Simulation summary

Formula  Space group  Theory  Result
Ag3Au5Al6  No. 38  GGA-PBEsol  avg. distance from Ag to its 10 NNs 2.808 Å
Ti4Ag3Au3  No. 65  r²SCAN  avg. distance from Ag to its 10 NNs 2.846 Å
Ti3Ag3Au  Cmcm  GGA-PBEsol  avg. distance from Ag to its 10 NNs 2.821 Å
Hf2Ag7Au  No. 38  r²SCAN  avg. distance from Ag to its 10 NNs 2.898 Å
Ba4MgAgSn4  No. 8  GGA-PBEsol  avg. distance from Ag to its 10 NNs 3.373 Å; avg. distance from Mg to its 10 NNs 3.404 Å